At the scalar-relativistic PBE0 level, an isolated pair of neutral H and Ti atoms (lowest electronic state found, relative to the separate atoms) (remark: not checked against measurements) shows a V(r = 0.6 Å) of 38.50 eV, a V(r = 0.7 Å) of 22.77 eV, a V(r = 0.8 Å) of 13.80 eV, a V(r = 0.9 Å) of 8.298 eV, a V(r = 1 Å) of 4.698 eV and a V(r = 1.1 Å) of 2.184 eV.